rev-vdW-DF2//r²SCAN+rVV10 run on atomic O adsorbed on InP(100)-(2×2), ending in P dimers with one H each, 0.72/nm² coverage (remark: not checked against measurements; a bond of the surface opens) finished: adsorption energy (negative if bound) = -5.55 eV, adsorption energy (against half a free O2 molecule) = -2.47 eV
HSE run on V_O defect in the interface region of a-Al2O3 on a-InGa3Zn2O8, a-Al2O3 side, 4.0 Å from interface 2, site with 3 Al nearest neighbors, Fermi level at the valence band maximum of a-InGa3Zn2O8, O2 molecule reference (remark: one site in one model; not checked against measurements) finished: formation energy (charge +1) = 3.26 eV, formation energy (charge 0) = 6.05 eV
r²SCAN ΔSCF on r²SCAN+rVV10 geometries run on dehydrated amorphous SiO2 with strained, exposed Si sites and 1.4 free OH/nm², Si atom (bonded to O and 3 C) of intact adsorbed SiMe3(OEt), adsorption density 0.69 nm⁻² (remark: not checked against measurements; one small patch, and a learned potential made the glass; the surface is metastable, as it has a lower form) finished: core-level Si 2p3/2 binding-energy shift (relative to Si bonded to O and 3 C in gaseous SiMe3(OEt)) = 1.29 eV, initial-state part of the Si 2p3/2 shift (relative to Si bonded to O and 3 C in gaseous SiMe3(OEt)) = 1.94 eV, final-state (screening) part of the Si 2p3/2 shift (relative to Si bonded to O and 3 C in gaseous SiMe3(OEt)) = -0.65 eV
r²SCAN+rVV10 run on adatom of H on free-standing monolayer MoS2 (2H) under 2% biaxial tension (remark: not checked against measurements) finished: binding energy of the free neutral atom to the sheet (positive if bound) = 0.85 eV
ωB97M-V//PBE0-D3(BJ) run on gas-phase reaction TiHCl3 → TiHCl2 + Cl finished: bond dissociation enthalpy at 298 K = 389.7 kJ/mol, Gibbs energy of reaction at 298 K and 1 bar = 346 kJ/mol, Gibbs energy of reaction at 500 K and 1 bar = 317 kJ/mol, Gibbs energy of reaction at 700 K and 1 bar = 288 kJ/mol
r²SCAN + Landauer transport run on B impurity in a Σ3(110) twist boundary of BCC Mo, solute in interstitial positions, 4.75 per nm² of boundary area (remark: this method missed its lab check on pure metals' clean boundaries; may not be converged) finished: specific resistance added to the clean boundary's = 0.199 fΩ m², specific resistance = 0.959 fΩ m², mean electron reflection probability = 52.6 %, Landauer conductance per area = 0.5485 ×10¹⁵ S/m²
transition-state theory on rev-vdW-DF2//r²SCAN+rVV10 run on GaN(0001) with 75% of the surface Ga atoms bearing OH and 25% bearing H2O, reaction O-H* + SiMe3(NMe2) → O-SiMe3* + HNMe2 (SiMe3(NMe2) = (dimethylamino)trimethylsilane), 1.05 nm² supercell, gas pressure 10 Pa (remark: this method missed its lab check on sticking probabilities; the polar slab has an unscreened field; the saddle may be that of another motion; the slab has a lower form; with estimated vibrations) finished: log10 of the net rate per site in s⁻¹, ignoring competing reactions (150 °C) = -16.3, log10 of the net rate per site in s⁻¹, ignoring competing reactions (250 °C) = -14.1, log10 of the net rate per site in s⁻¹, ignoring competing reactions (350 °C) = -12.6, log10 of the net rate per site in s⁻¹, ignoring competing reactions (450 °C) = -11.6
r²SCAN run on polar orthorhombic (Pca21) HfO2 with Al on 12.5% of the cation sites and compensating vacancies on 3.12% of the O sites, with the dopants filling adjacent cation planes in turn, normal to the polar phase's c axis, stress-free, Hf28Al4O62 cell, uniform polarization reversal with oxygen crossing the cation planes, through Pbcm (remark: not checked against measurements) finished: switching barrier = 131.4 meV per formula unit, energy of the reversed state relative to the start, with the dopants left in place = 0.0 meV per formula unit, spontaneous polarization (half the charge switched along c) = 76.1 μC/cm²
RPBE//r²SCAN+rVV10 run on HBr/anatase-TiO2(101) (coverage 0.9 nm⁻², clean starting surface), reaction HBr(g) → HBr(surface, split or whole), cell area 1.16 nm² (remark: not checked against measurements) finished: mean reaction energy (from zero up to this coverage) = -0.43 eV
r²SCAN+rVV10//rev-vdW-DF2 run on solid Zr(C16H34N2O2)2 (C16H34N2O2 has SMILES CN(CCN(C)CC([O-])C(C)(C)C)CC([O-])C(C)(C)C), molecular crystal, space group P-1, 2 formula units per primitive cell, an ordered model of a disordered crystal (remark: the same calculation in rev-vdW-DF2 missed its lab check on differences between like compounds) finished: static sublimation energy (no vibrations) = 170.6 kJ/mol, sublimation enthalpy at 298 K (estimated as the static energy minus 2RT) = 165.6 kJ/mol
DFT-LDA run on titanium-doped ZrO2, monoclinic P21/c polymorph, 3.12% cation-site doping, zero external stress, random alloy modelled by one Zr31TiO64 SQS finished: mean static permittivity (at fixed strain) = 20.1, lowest principal static permittivity (at fixed strain) = 16.2, middle principal static permittivity (at fixed strain) = 21.0, highest principal static permittivity (at fixed strain) = 23.1
r²SCAN run on Zn/Ti co-substituted wurtzite AlN with cation-site fractions of 16.7% Zn and 16.7% Ti, (0001)-oriented film at +1% biaxial strain, single Al32Zn8Ti8N48 special quasirandom structure (remark: not checked against measurements) finished: static permittivity perpendicular to c (at fixed strain) = 10.15, static permittivity along c (at fixed strain) = 12.85
rev-vdW-DF2 run on surface reaction Ta(NH3)Br5(a) → Ta(NH3)Br4(a) + Br(a) on the N termination of ε-TaN(10-11) (remark: the saddle is mainly another motion than the bond's breaking) finished: Ta-Br distance in the transition state (breaking bond) = 2.95 Å, magnitude of the transition state's imaginary frequency (rigid slab) = 10 cm-1, net Bader charge on the adsorbate in the transition state = -0.64 e, zero-point correction to the forward barrier = -0.02 eV
ωB97M-V//r²SCAN+rVV10 run on OH/H-terminated Si(100)-(2×1), one of each per dimer, with all OH groups on the same side of the dimer row, reaction O-H* + O-Si(SiCl3)Cl2* → (O)2Si(SiCl3)Cl* + HCl (later ligand exchange; following O-H* + Si2Cl6 → O-Si(SiCl3)Cl2* + HCl; the grafted Si is bonded to one O of the surface; SiCl3 = trichlorosilyl), surface supercell of 1.18 nm² (remark: not checked against measurements) finished: reaction energy (to the separated products, at the best site found) = 0.45 eV
LC-ωPBE-D3(BJ)/SMD//B3LYP-D4 with no outer waters run on aqueous half-reaction [SnF4(OH)2]²⁻ + 2 H⁺ + 2 e⁻ ⇌ [SnF4]²⁻ + 2 H2O (remark: the same calculation in ωB97M-V/SMD missed its lab check; the method's mean absolute error on like measurements is 0.44 V) finished: standard reduction potential vs SHE = -0.15 V
GGA-PBEsol run on Al3Ti in I4/mmm, interstitial H, D022 structure (remark: not checked against measurements) finished: formation energy relative to that of H's most stable site (extreme Al-rich limit, where a native defect costs no energy) = 0.00 eV, formation energy relative to that of H's most stable site (extreme Ti-rich limit, where a native defect costs no energy) = 0.00 eV, formation energy relative to that of H's most stable site (chemical potentials midway between their two extremes) = 0.00 eV
harmonic transition-state theory on r²SCAN+rVV10//rev-vdW-DF2 run on reaction Rh(CH3C(O)CHC(CH2)O)(cod)* → Rh(cod)* + CH3C(O)CHC(CH2)O* on Rh(111), cod: 1,5-cyclooctadiene (remark: the same calculation in rev-vdW-DF2 missed its lab check on barriers; the slab's lower magnetic state isn't used) finished: log10 of the forward rate constant in s⁻¹ (200 °C) = 10.0, log10 of the forward rate constant in s⁻¹ (300 °C) = 10.8, log10 of the forward rate constant in s⁻¹ (400 °C) = 11.4, log10 of the backward rate constant in s⁻¹ (300 °C, per site at unit coverages) = 10.3
optB88-vdW//PBE0-D3(BJ) run on gas-phase reaction Al(dmap)I2 → Al(CH3NCH2CH(CH3)O)I2 + CH3, dmap: 1-dimethylamino-2-propoxide (remark: not checked against measurements) finished: reaction enthalpy at 298 K = 292.3 kJ/mol
PBE0-D3(BJ)/SMD//B3LYP-D4 run on the aqueous cleavage of the Si-O bond of Si(OSiH3)2F-OSiH3 (a cluster model of SiO2) by water (helped by H2PO4⁻), 3 further explicit waters, etchant at 1 mol/L, associative path (remark: this method missed its lab check) finished: Gibbs energy barrier at 25 °C (largest rise from the reactants or any minimum reached first) = 55.8 kJ/mol, log10 of the Eyring rate per bond in s⁻¹ (25 °C, 1 mol/L of etchant) = 3.0
r²SCAN run on amorphous InGaZnO4 of low density (5.24 g/cm³), O atom (bonded to 1 In, 1 Ga and 1 Zn; 3.87 Å from the defect) at an O vacancy holding two H (charge +2; as one H on metal and a hydroxyl; the missing O was bonded to 2 Ga and 1 Zn; nearest metals Ga at 1.9 Å, Ga at 1.9 Å, Zn at 2.6 Å, In at 3.6 Å and Ga at 3.8 Å) (remark: such values missed their lab check; a learned potential made the glass) finished: quadrupole coupling C_Q of ¹⁷O = 5.16 MHz, field-gradient asymmetry η = 0.36
DFT-LDA run on anatase TiO2 co-doped with 2 V on Ti and 2 N on O sites per 8 formula units, lowest-energy config. found, stress = 0, SG P21, ideal anatase axes, a ≤ b, single domain, const. strain, T = 0 K (remark: the same calculation in r2SCAN+rVV10 missed its lab check; the cell is polar, so this may be a frozen ferroelectric's response) finished: mean static permittivity = 39.0, static permittivity along a = 43.3, static permittivity along b = 43.3, static permittivity along c = 30.6
r²SCAN ΔSCF run on monoclinic HfO2(010) between TiN(001) electrodes with 3.7 more O per nm², N atom (bonded to 5 Ti at 2.02 to 2.13 Å; 2.7 Å from the defect's centre; 2.3 Å into the electrode from the electrode's outer plane) at Si on Ti's site (0.4 Å outside the electrode's outer plane) in a stack (remark: atoms' shifts narrowly missed their lab check; one small model of the interface) finished: core-level N 1s binding-energy shift (relative to the same atom without the defect) = -0.54 eV
HSE06 on r²SCAN geometries run on amorphous In-Ga-Zn oxide (In:Ga:Zn = 2:1:1), O atom (bonded to 1 In and 2 Zn at 1.92 to 2.05 Å), defect-free, quenched sample 5 (remark: such values missed their lab check; a learned potential made the glass; the sign means little, as η is near 1) finished: quadrupole coupling C_Q of ¹⁷O = 4.99 MHz
optB88-vdW//rev-vdW-DF2 run on the reaction Ir(hfac)* → Ir* + hfac* on Ir(111), hfac: hexafluoroacetylacetonate (remark: this method puts whole depositions too far uphill) finished: reaction energy (each species adsorbed separately) = 0.54 eV
r²SCAN run on substitution of Si by As at the coherent interface formed by C54 TiSi2(001) and the O-terminated (0001) surface of α-quartz SiO2, substituting for Si 3.4 Å from the interface plane, one solute atom per 0.59 nm², matched at 1:1 surface cells, rotated by 0.1°, SiO2 strained by -2.9% and -3.4%, with a the shortest axis and c the longest (remark: not checked against measurements; an idealized interface, with no sites tried inside the SiO2) finished: segregation energy from a substitutional site in bulk TiSi2 (negative if bound) = 0.07 eV
scalar-relativistic PBE0 run on an isolated pair of neutral C and Na atoms, lowest electronic state found, head-on collision, by centre-of-mass energy (remark: not checked against measurements) finished: distance of closest approach (at 1000 eV) = 0.258 Å, distance of closest approach (at 3000 eV) = 0.1402 Å
DD-PBE0 on HSE06 geometries run on MgO, C substitutional on O, charge: +1 e, spin state: S = 3/2, approximate point group: m-3m (Oh) finished: net spin on all the C atoms = 2.25 electrons, net spin on all the Mg atoms = 0.28 electrons, net spin on all the O atoms = 0.47 electrons
r²SCAN+rVV10 run on freestanding (110)-oriented monoclinic ZrO2 (P21/c) thin film with a thickness of 8 cation layers, 39 Å² surface cell, 4 H2O added to each of the top and bottom faces (remark: the same calculation in HSE06 missed its lab check; some molecules are loosely bound and turn easily; sensitive to the arrangement of H; the k-mesh can miss a band edge) finished: ionisation energy (from the bulk band edge, mean of both faces) = 6.80 eV
LAK run on L21 Ru2NbAl (remark: not checked against measurements; it has a gap in HSE06, so may be no metal) finished: Fermi surface area summed over both spins = 0.670 Å⁻², mean Fermi velocity = 3.23 ×10⁵ m/s, density of states at the Fermi level = 0.0201 states/(eV atom)
RPBE//r²SCAN+rVV10 run on hydroxylated monoclinic HfO2(001), with 7.6 bridging OH per nm², after replacing 5.7 OH per nm² by F, 1.05 nm² cell finished: shift of the vacuum level from the unmodified surface (against the potential deep in the slab) = 0.86 eV
r²SCAN+rVV10 run on pristine (100) surface of TiN, reaction InCp → In* + C5H5* (InCp = (cyclopentadienyl)indium), supercell area of 1.16 nm² (remark: not checked against measurements) finished: reaction energy (from the separated reactants to the adsorbed products) = -1.28 eV
r²SCAN+rVV10//rev-vdW-DF2 run on adsorbed SiCl3OH on the Ru/Si-terminated (110) surface of CsCl-type RuSi (remark: the same calculation in rev-vdW-DF2 missed its lab check) finished: adsorption energy (negative if bound) = -0.72 eV, formation energy (against H2O(g), SiH4(g), HCl(g) and H2(g)) = -4.20 eV